Calculated properties

monoclinic Pd₃Te₄ in C2/m | r2SCAN meta-GGA | shear modulus 24.7 GPa | Young's modulus 67.0 GPa | Poisson ratio 0.36 | density 8.33 g/cm³ | hydrostatic bulk modulus 76.1 GPa | universal anisotropy index 0.29